DFT results

CCl3F3Si (C2/m), at 2 GPa; SevenNet-l3i5+D3(BJ) (machine-learned potential) (remark: without LO-TO splitting); highest-frequency Γ mode without LO–TO splitting 1134 cm-1
monoclinic K2HgSe2 (potassium mercury selenide) (C2/m); DFT (PBEsol) (remark: without LO-TO splitting); highest-frequency Γ mode without LO–TO splitting 259 cm-1
tetragonal BeAg2GeO4 (I-4); DFT (PBEsol) (remark: without LO-TO splitting); highest-frequency Γ mode without LO–TO splitting 774 cm-1
Sc3TiO (Pm-3m); HSE06 hybrid DFT (remark: not the ground state; without LO-TO splitting); highest-frequency Γ mode without LO–TO splitting 356 cm-1
La3Te2S2 (C2/m); MACE-MPA-0 (machine-learned potential) (remark: without LO-TO splitting); highest-frequency Γ mode without LO–TO splitting 217 cm-1
tetragonal Sc2Ti2BiSb (scandium titanium bismuth antimonide) (I4mm); DFT (PBEsol) (remark: without LO-TO splitting); highest-frequency Γ mode without LO–TO splitting 264 cm-1
rhombohedral CdZnSeTe (R3m), fixed MgZnSeTe cell; PET-MAD-S 1.6 (machine-learned potential) (remark: without LO-TO splitting); highest-frequency Γ mode without LO–TO splitting 192 cm-1
monoclinic Ag2AuSb4 (silver gold antimonide) (C2/m); r2SCAN meta-GGA (remark: without LO-TO splitting); highest-frequency Γ mode without LO–TO splitting 141 cm-1
hexagonal close-packed Ru, biaxially strained by +1.6% in the (0001) plane, cell otherwise fixed; GFN1-xTB (tight binding) (remark: without LO-TO splitting); highest-frequency Γ mode without LO–TO splitting 184 cm-1
rhombohedral KBi2NbO6 (potassium bismuth niobium oxide) (R3); MACE-MPA-0 (machine-learned potential) (remark: without LO-TO splitting); highest-frequency Γ mode without LO–TO splitting 641 cm-1
tetragonal intermetallic CrCuAl (I4mm); MACE-MPA-0 (machine-learned potential) (remark: not the ground state; doubtful: it relaxed to a cell whose proportions differ from the given one's by over 8%; without LO-TO splitting); highest-frequency Γ mode without LO–TO splitting 288 cm-1
orthorhombic intermetallic BaMg5Au2 (Immm); MACE-MPA-0 (machine-learned potential) (remark: without LO-TO splitting); highest-frequency Γ mode without LO–TO splitting 281 cm-1